Al at the Σ27 (115)[1-10] symmetric tilt grain boundary in fcc Cu, one solute atom per 1.00 nm²; RPBE (remark: the same calculation in r2SCAN missed its lab check); segregation energy at the most stable site, relative to a substitutional site in bulk Cu (negative = favorable segregation): -0.06 eV
Bi at the Cu(111)/TaN(0001) coincidence interface with Ta-terminated WC-type TaN, solute replacing Cu, d = 1.1 Å from the interface plane, solute density 1/0.66 nm⁻², coincidence cell 4:3, twist 30°, ε(TaN) = -0.6%, -0.6%; r2SCAN meta-GGA (remark: not checked against measurements; an idealized interface, with no sites tried inside the TaN); energy of the segregated solute minus that of the solute on a substitutional site in bulk Cu: 0.02 eV
Mn at the Cu(111)/Ti(0001) coincidence interface, area per solute 0.66 nm², surface cell ratio 4:3, relative rotation 30°, residual Ti strain -0.6% / -0.6%; RPBE (remark: not checked against measurements; an idealized interface, with no sites tried inside the Ti); segregation energy at the most stable site, relative to a substitutional site in bulk Cu (negative = favorable segregation): -0.04 eV
Cr segregant at the O-terminated Cu(111)/α-Al₂O₃(0001) coincidence interface, solute at the most stable interstitial site, one per 0.72 nm², 13:4 coincidence cell, 13.9° rotation, Al₂O₃ strained by -4.2% and -4.2%; r2SCAN meta-GGA (remark: not checked against measurements; an idealized interface, with no sites tried inside the Al2O3; the host has moments that may be an artifact; the boundary rebuilt around the solute); energy of the segregated solute minus that of the solute on a substitutional site in bulk Cu: -3.97 eV
Hf-doped Cu(111)/bcc Ta(110) coincidence interface, area per solute 0.78 nm², surface cell ratio 14:10, relative rotation 10.2°, residual Ta strain 3.1% / -2.7%; DFT (PBEsol) (remark: not checked against measurements; an idealized interface, with no sites tried inside the Ta); segregation energy at the most stable site, relative to a substitutional site in bulk Cu (negative = favorable segregation): -0.38 eV
phosphorus at the commensurate interface between Cu(111) and the Ta-terminated (0001) surface of trigonal Ta₂N, solute replacing Cu, d = 1.0 Å from the interface plane, solute density 1/0.72 nm⁻², coincidence cell 13:9, twist 13.9°, ε(Ta₂N) = -1.2%, -1.2%; r2SCAN meta-GGA (remark: not checked against measurements; an idealized interface, with no sites tried inside the Ta2N); energy of the segregated solute minus that of the solute on a substitutional site in bulk Cu: -0.53 eV
S at the Cu(111)/TiN(111) coincidence interface with Ti-terminated TiN, substitutional at the Cu site under greatest compression, 0.66 nm² per solute, 4:3 supercell matching, rotation 30°, in-plane strain in TiN of -2.4% and -2.4%; r2SCAN meta-GGA (remark: not checked against measurements; an idealized interface, with no sites tried inside the TiN); energy of the segregated solute minus that of the solute on a substitutional site in bulk Cu: -0.04 eV
interfacial S in the Cu(111)/SiO₂(0001) coincidence interface (crystalline SiO₂, α-quartz structure, O-terminated), solute coverage 1 atom per 0.66 nm², 4:1 coincidence cell, 0° rotation, SiO₂ strained 2.8% and 2.8%; r2SCAN meta-GGA (remark: not checked against measurements; an idealized interface, with no sites tried inside the SiO2); segregation energy at the most stable site, relative to a substitutional site in bulk Cu (negative = favorable segregation): -1.21 eV
S at the coherently matched interface of an h-BN bilayer with Cu(111), most open Cu site substituted (one solute per 0.66 nm²), 1:1 commensurate cells, misorientation 0°, BN strains 0.7% and 0.7%; r2SCAN+rVV10 (remark: not checked against measurements; an idealized interface, with no sites tried inside the BN); energy of the segregated solute minus that of the solute on a substitutional site in bulk Cu: -1.53 eV
silicon at the coincidence-lattice interface of copper (111) with the (0001) face of β-phase Si₃N₄, solute coverage 1 atom per 0.50 nm², 9:1 coincidence cell, 0° rotation, Si₃N₄ strained -0.3% and -0.3%; RPBE (remark: not checked against measurements; an idealized interface, with no sites tried inside the Si3N4); segregation energy at the most stable site, relative to a substitutional site in bulk Cu (negative = favorable segregation): -0.35 eV
Pd at the Cu(111)‖3C-SiC(111) coincidence interface, SiC being Si-terminated, substitutional at the Cu site under greatest compression, 0.72 nm² per solute, 13:9 supercell matching, rotation 13.9°, in-plane strain in SiC of -1.4% and -1.4%; r2SCAN meta-GGA (remark: not checked against measurements; an idealized interface, with no sites tried inside the SiC); energy of the segregated solute minus that of the solute on a substitutional site in bulk Cu: 0.00 eV
Co at the coincidence interface of Cu(111) with N-terminated wurtzite AlN(000-1), one solute atom per 0.72 nm², matched at 13:9 surface cells, rotated by 13.9°, AlN strained by -2.2% and -2.2%; DFT (PBEsol) (remark: not checked against measurements; an idealized interface, with no sites tried inside the AlN); segregation energy at the most stable site, relative to a substitutional site in bulk Cu (negative = favorable segregation): 0.08 eV
Co at the Cu(111)/Ru(0001) coincidence interface, area per solute 0.72 nm², surface cell ratio 13:12, relative rotation 16.1°, residual Ru strain -2.7% / -2.7%; DFT (PBEsol) (remark: not checked against measurements; an idealized interface, with no sites tried inside the Ru); segregation energy at the most stable site, relative to a substitutional site in bulk Cu (negative = favorable segregation): -0.23 eV